DFT results

Formula, Space group, Method, Remark, Energy of mixing from Ga6PN5 and Al6PN5 in the Cm structure [meV/atom]
GaAl₅PN₅, Cm, DFT (r2SCAN), doubtful: it includes the strain energy of another functional's geometry, -2.600